Computed values

* Mo(CO)5* → Mo(CO)4* + CO* on the Mo/N-terminated β-Mo2N(001) surface: RPBE//rev-vdW-DF2 (remark: this method puts whole depositions too far uphill; a bond is so stretched that an adsorbate may be little more than its pieces; a ligand is bound by another atom than usual) reaction energy (each species adsorbed separately) 0.35 eV
* the reaction TiCl4* → TiCl3* + Cl* on Si/Ti-terminated Ti5Si3(0001): r2SCAN+rVV10//rev-vdW-DF2 (remark: this method puts whole depositions too far uphill; run without spin, with rev-vdW-DF2's change with spin added; the program warned about an electronic state) reaction energy (each species adsorbed separately) -2.37 eV
* reaction SiH2N(C(CH3)(NCH3))(CH3)* ⟶ SiHN(C(CH3)(NCH3))(CH3)* + H* on a NiSi(010) slab terminated by Ni and Si (cell axes ordered b < a < c): rev-vdW-DF2 (remark: not checked against measurements) reaction energy (each species adsorbed separately) -0.29 eV
* cyclo[C(CHCH2)CHCHCHCH]* ⟶ cyclo[C(CHCH2)CCHCHCH]* + H* on NiAl(100) with Al termination: rev-vdW-DF2 (remark: not checked against measurements) reaction energy (each species adsorbed separately) 0.32 eV
* the reaction HfCpNCl2* → HfCpNCl* + Cl* on Hf/N-terminated HfN(100): r2SCAN+rVV10//rev-vdW-DF2 (remark: this method puts whole depositions too far uphill) reaction energy (each species adsorbed separately) -0.26 eV
* clean Cu(111), reaction F* + BF2* → BF3 (ligand's removal by a reducing agent's fragment; following BF3 → BF2* + F*; the grafted B is bonded to two Cu of the surface), 0.88 nm² supercell: r2SCAN+rVV10 (remark: not checked against measurements) reaction energy (to the separated products) -0.85 eV, reaction energy (to the adsorbed products, before desorption) -1.13 eV, desorption energy of the gaseous product 0.28 eV
* reaction Zr(N(CH3)2)3(Cp)* + H* → Zr(N(CH3)2)3* + CpH* on Al-terminated D023-ZrAl3(110): optB88-vdW//rev-vdW-DF2 (remark: this method puts whole depositions too far uphill) reaction energy (each species adsorbed separately) -0.45 eV
* NH3* + Br* → NH2* + HBr* on ScSi(010) (axes c < a < b) with mixed Sc/Si termination: optB88-vdW//rev-vdW-DF2 (remark: not checked against measurements) reaction energy (each species adsorbed separately) 1.85 eV